Simulation summary

ωB97X-D3(BJ) predicts that the transition state of the gas-phase ligand exchange Ta(CH3O)5 + SiH2Cl2 → Ta(CH3O)4Cl + SiH2ClOCH3 (singlet path, step 2 of 2) has an absolute frequency of the imaginary mode of 105 1/cm and a Hirshfeld group charge Q of the atoms originating from the first reactant of 0.16 e.

DD-r2SCAN predicts that the S_O-Mg_Ga associate in beta-gallium oxide (ground-state structure at each charge state q) (remark: the pair may not be bound; not checked against measurements) has a (+1/-1) CTL above the VBM of 2.70 eV, a rate of change with pressure of ET − EV for the (+1/-1) level of 5 meV/GPa and a d(EC − ET)/dp, +1/-1 level of 40 meV/GPa.

RPBE gives P substituting for Co at the Σ9 (221)[1-10] symmetric tilt grain boundary in fluorite CoSi2 (0.79 solute atoms per nm²) (remark: not checked against measurements; the solute's site lies off the boundary plane) a minimum E_seg with respect to an equivalent bulk CoSi₂ site (negative if bound) of 0.00 eV.

r2SCAN gives the Pt_Si-In_Si associate in silicon (spin state with total moment 0 μB for defect charge +1 and 1 μB for defect charge 0) (remark: this method missed its lab check) a (+1/0) CTL above the VBM of 0.27 eV and a (+1/0) CTL below the CBM of 0.51 eV.

RPBE on r2SCAN+rVV10 geometries gives a w-Al₀.₆₇Sc₀.₃₃N(0001) capacitor (Mo(110) electrodes, shorted, V = 0) (8 cation planes thick, ordered alloy with zigzag chains of the rarer cation, bcc Mo strained to fit the film, abrupt single-domain model, polarized from bottom to top, with one N moved from the film's outermost layer into the electrode at the top interface, one per 83 Å², neutral cell) (remark: not checked against measurements) a N transfer energy from the film into the electrode of 1.87 eV.

HSE06 gives C on Si's site next to Hf on Si's site in alpha-quartz SiO2 (space group P3221) (in its lowest form at each charge) (remark: the supercell may bias an open shell's anisotropy; not checked against measurements) a lowest diagonal component of the elastic dipole tensor in its principal axes, for charge state +1 and a Fermi level at the valence band edge (positive if it swells the crystal) of 0.0 eV, an intermediate principal component of the defect elastic dipole in charge state +1, Fermi energy at the valence-band maximum, positive for a defect that expands the host of 3.4 eV and a highest principal component of the elastic dipole tensor, P_max (charge state +1, Fermi level at the valence band maximum, positive for expansion of the host) of 5.5 eV.

RPBE ΔSCF on r2SCAN+rVV10 geometries predicts that a C atom (bonded to 3 H and C; one of 2 alike) of intact adsorbed iPrOH on clean Mo(110) surface (adsorbed at an areal density of 0.89/nm²) (remark: not checked against measurements; the hole is probably overscreened in this small cell) has a core-level C 1s binding-energy shift (relative to C bonded to 3 H and C in gaseous iPrOH, a mean over 2 such atoms, after adding the adsorbate-free surface's work function) of -0.61 eV.

r2SCAN + one-dimensional multiphonon theory with HSE06 coupling gives the Oᵢ-Oᵢ associate in beta-silicon nitride (space group P6₃/m) (total magnetic moment 0 μB for q = 0 and 1 μB for q = -1, metastable configuration at q = -1) (remark: a lower electronic state was found; near or past the s-wave limit, so it only shows fast capture; depends on where the coupling is taken; such values missed their lab check badly, and real capture can be far faster) a σp(T = 300 K) for direct multiphonon capture of a hole at a defect of charge -1 of 2.6e-13 cm².

HISS + one-dimensional multiphonon theory with HSE06 coupling predicts that the Zn_Ga-N_O associate in IGZO (space group P2/m) (cation-ordered structure, O site coordinated by 1 Ga + 3 In, average distance 2.15 Å, total magnetic moment 1 μB for q = +3 and 2 μB for q = +2, metastable configuration for q = +2) (remark: it has rearranged away from the named sites; an unsure charge correction; from an extrapolated curve; near or past the s-wave limit, so it only shows fast capture; such values missed their lab check badly, and real capture can be far faster) has a σn(T = 300 K) for direct multiphonon capture of an electron at a defect of charge +3 of 1.1e-12 cm².

DD-PBE0 on HSE06 geometries gives the V_N-Mg_B associate in cubic boron nitride (charge -1, spin 1/2, about Cs symmetry, nucleus: B with 4 N at 1.56 Å, 2.46 Å from the atom with the most spin) an isotropic ¹¹B hyperfine coupling constant of 13.3 MHz, an A_dip(¹¹B) (A∥ = A_iso + 2A_dip) of 1.31 MHz, a boron-11 quadrupole coupling constant (QCC) of -0.09 MHz and a net spin within the atom's Voronoi cell of 0.013 electrons.

HSE06-D3(BJ)//r2SCAN+rVV10 with a ωB97M-V cluster correction gives the etch step (*Ge)(*GeH)2Ge• + SF4(g) → (*Ge)(*GeH)2GeF + SF3(g) (the dangling bond taking F from SF4) on slab of Ge(110) whose top-layer atoms are each capped with one H (1.36 nm² supercell) (remark: not checked against measurements; a structure isn't fully relaxed; its electronic state is in doubt) a desorption energy E_des of the volatile product of 0.29 eV.

HSE06 predicts that the Si_Ga-Ca_Ga associate in gallium nitride (charge +1, spin 1/2, about C1 symmetry, nucleus: Ga with 4 N at 1.92 to 1.96 Å, 1.96 Å from the atom with the most spin) (remark: the isotropic part lacks core polarization) has a smallest-magnitude principal value of the ⁶⁹Ga hyperfine tensor of -95.5 MHz, a gallium-69 hyperfine parameter along the principal axis of second-strongest coupling of -98.9 MHz and a largest-magnitude principal value of the ⁶⁹Ga hyperfine tensor of -101 MHz.

HSE06 predicts that the Ti_Mg-N_O associate in magnesium oxide (charge 0, spin 1/2, about C4v symmetry, nucleus: O with 5 Mg at 2.09 to 2.14 Å and 1 Ti at 2.13 Å, 2.13 Å from the atom with the most spin, mean of 4 alike) has a ¹⁷O HFC principal value Aii (lowest in magnitude) of 4.62 MHz, a principal component of A(¹⁷O) with the second-largest magnitude of 4.88 MHz, an oxygen-17 hyperfine interaction tensor eigenvalue farthest from zero of -6.28 MHz and a core contribution to the ¹⁷O Fermi contact term of 1.79 MHz.

HSE06 predicts that Rh on Ga's site in Ga3AlP4 (space group P-43m) (an ordered alloy) (remark: a lower state may be missing) has an emission FWHM at 300 K for electron capture in charge state +1 of 0.28 eV.

rev-vdW-DF2 gives AlI₃(ads) on Al₃Sc(111) (Al/Sc-terminated, precovered with Cp at 3.0 × 10¹⁴ cm⁻²) (2.03 nm² surface supercell) (remark: an adsorbed state may be short-lived; may include a further rebuilding of the surface) a d(I_ads–Sc_surf), shortest of 3.11 Å and a max. Al-I bond length (adsorbate) of 2.71 Å.

ωB97M-V//r2SCAN+rVV10 predicts that the ligand transfer F* + AlCl(CH3)2 → Cl* + AlF(CH3)2, which hands Cl to a top Mg atom (originally bonded to 5 F) on MgF2(110) (1.58 nm² cell) (remark: r2SCAN+rVV10 missed its lab check on barriers; no saddle was found; the ligand ends on another atom) has an E(TS) − E(adsorbed state) of 2.02 eV.

r2SCAN predicts that the Hᵢ-C_Si associate in 3C-silicon carbide (3C polytype, charge +1, C3v symmetry, local vibrational mode: the highest of 4, mainly a stretch of C-H) has a harmonic frequency of 2970 1/cm, a vibrational wavenumber in the harmonic approximation using a cell with 90 sites and a single k point of 2988 1/cm, a harmonic wavenumber with deuterium substituted for the hydrogen atom of the defect of 2173 1/cm and a harmonic frequency with ¹³C replacing one ¹²C atom 1.09 Å from the defect's H of 2963 1/cm.

r2SCAN gives a Ga atom (bonded to 4 O; 3.83 Å from the defect) at interstitial H (charge -1; as a hydroxyl; nearest metals Ga at 2.5 Å, Zn at 2.5 Å, Ga at 2.6 Å, Ga at 2.7 Å and Ga at 2.9 Å) in amorphous oxide of Ga and Zn in the atomic ratio 5:1 (remark: not checked against measurements; a learned potential made the glass; metals trap two of the electrons; without the cell's charged background, about 0.2 eV higher per unit of positive charge; with the core hole its sign may differ) an initial-state Ga 1s core-level binding energy shift relative to the Ga average in the defect-free film of -0.29 eV and a Ga 1s binding energy shift in the initial-state approximation, relative to the same atom without the defect of -0.14 eV.

DD-r2SCAN predicts that a Ca_La center in rhombohedral perovskite lanthanum aluminate (spin state with total moment 1 μB for defect charge 0 and 0 μB for defect charge -1) (remark: such values missed their lab check) has an effective phonon energy ħΩ in charge state 0, along the 0/-1 configuration coordinate of 25 meV, a relaxation energy in charge state -1, from the equilibrium geometry of charge state 0 of 1.23 eV, an electron–phonon coupling strength (Huang–Rhys factor) in charge state -1, from the geometry of charge state 0 of 34, an effective phonon energy ħΩ in charge state -1, along the 0/-1 configuration coordinate of 30 meV and an emission FWHM at 0 K for electron capture in charge state 0 of 0.55 eV.

HISS gives Mg on Hf's site next to a vacancy of O in monoclinic HfO2 (space group P21/c) (on the O site with 3 Hf neighbours at a mean 2.08 Å, net spin 1 μB at charge -1 and 0 μB at charge -2, in a metastable form at charge -2) a mass-weighted displacement ΔQ between charge states -1 and -2 of 2.90 amu^½ Å and a peak atomic displacement for the -1/-2 charge-state pair of 0.16 Å.

RPBE//rev-vdW-DF2 gives the reaction HCOOH* → CHOH* + O* on Rh(111) precovered with 1.9 (Cp) per nm² (1.57 nm² cell) (remark: the clean surface's cell may differ in width) a transition-state destabilization relative to the clean surface, both energies referenced to the gas (positive = less stable) of 0.06 eV.

HSE06 on r2SCAN geometries gives an In atom (bonded to 6 O; 3.29 Å from the defect) at an O vacancy (charge +2; the missing O was bonded to 3 In; nearest metals In at 1.8 Å, In at 2.4 Å, In at 2.5 Å, In at 3.2 Å and In at 3.3 Å) in non-crystalline In–Ga–Zn oxide with [In]:[Ga]:[Zn] = 10:1:1 (remark: such values missed their lab check, which had only other elements; a learned potential made the glass; the sign means little, as η is near 1) a ¹¹⁵In quadrupolar coupling constant C_Q of 97 MHz.

HSE06 ΔSCF gives a Si atom (bonded to 4 N at 1.69 to 1.90 Å; 3.3 Å from the defect's centre; 1.4 Å into the amorphous Si3N4 from the interface) at an N vacancy (charge +1; 1.2 Å into the amorphous Si3N4 from the interface) in a stack of Si₃N₄-covered Si(111) (remark: atoms' shifts narrowly missed their lab check; one small model of the interface; atoms move off their sites; the frozen core made Si's shifts 12% too large in test molecules) a Si 2p binding energy shift with respect to the same atom without the defect of 0.85 eV.

LAK on r2SCAN+rVV10 geometries predicts that 2H-MoS₂ (P63/mmc) with a substitutional Os_Mo density of 7.7×10²⁰ cm⁻³ (4.17% of the Mo sublattice) (bulk layered host, neutral dopants in periodic supercell geometry, lattice held at undoped r2SCAN+rVV10 values, site sym. mm2, w/o SOC) (remark: not checked against measurements) has a K electron valley energy relative to the conduction band bottom in the undoped host of 0.039 eV and a change on doping of the K conduction-band valley energy relative to EC of 0.006 eV.

r2SCAN+rVV10 on rev-vdW-DF2 geometries predicts that an ordered monolayer of the carboxylic acid C7H5F9O2 (R-COOH → RCOO* + ½ H2, R = 1H,1H,2H,2H-perfluorohexyl) on bare Ag(111) surface (remark: not checked against measurements; a small difference, which magnifies errors) has a differential reaction energy per molecule from 2.32 to 2.78 molecules/nm² (negative = favorable) of -0.5 eV and a differential reaction energy per molecule from 2.78 to 3.47 molecules/nm² (negative = favorable) of -1.3 eV.

TASK predicts that extra N atom at an interstitial site near the SiO₂/Si₃N₄ interface (amorphous SiO₂ layer, 1.2 Å away from interface 1, bonded to 1 nitrogen when the charge is +3 and to 3 silicon when it is -3) (remark: one site in one model; the defect moves or rebonds away from this site; its depth differs with its charge; the same calculation in HSE06 missed its lab check) has a U_eff (q = 0) of 0.83 eV.

rev-vdW-DF2 gives WOF₄_ad on the Si termination of tetragonal WSi₂(112) already bearing Cl adatoms at an areal density of 6.4 nm⁻² (1.24 nm² surface supercell) (remark: this method missed its lab check on clean surfaces; the surface itself rearranges; the layer has a lower arrangement that the search missed; may include a further rebuilding of the surface; it binds differently on the clean surface) a ΔE_ads relative to the clean surface (positive = weaker adsorption) of 0.08 eV.

r2SCAN+rVV10 gives a shorted capacitor of tetragonal (P4mm) PbZr0.5Ti0.5O3 (001) between Au(001) electrodes (16 cation planes thick, ending in (Zr,Ti)O2 below and PbO above, ordered alloy, fcc Au strained to fit the film, abrupt single-domain model) (remark: not checked against measurements) a minimum principal strain of the electrode matched to the film (tensile positive) of -3.0 % and a maximum principal strain of the electrode matched to the film (tensile positive) of -3.0 %.

HSE06-D3//r2SCAN+rVV10 gives C2H6 adsorbed on hydroxylated bixbyite In2O3(111), with 3.4 bridging OH per nm² (coverage 0.56 per nm², intact) (remark: not checked against measurements) an energy of adsorption, negative when adsorption is favorable of -0.41 eV.

r2SCAN+rVV10 gives Ga-doped polar orthorhombic ZrO₂ (Pca2₁) with Ga on 6.25% of cation sites and charge-compensating vacancies on 1.56% of O sites (coherent with the (111) plane of the polar phase at +3% biaxial strain, in its own most stable orientation, one SQS supercell (Zr₃₀Ga₂O₆₃)) (remark: not checked against measurements; the best-oriented polar phase is strongly distorted) a minimum pseudocubic lattice parameter of 5.107 Å, a length of the middle pseudocubic axis of 5.123 Å and a longest edge of the pseudocubic cell of 5.313 Å.

r2SCAN predicts that interstitial O in monoclinic ZrO2 (space group P21/c) (net spin 1 μB at charge -1 and 0 μB at charge -2) (remark: one charge is never the lowest (negative U); the host also self-traps holes; such energies were too low in their lab check) has a vertical photoionization energy for hole emission from charge state -1 of 3.02 eV.

optB88-vdW//rev-vdW-DF2 predicts that CH₂CH₂I(ads) → C₂H₄(ads) + I(ads) on the Pt(111) surface (remark: the same calculation in rev-vdW-DF2 missed its lab check) has an activation energy (Ea) relative to the adsorbed reactant state of 0.05 eV.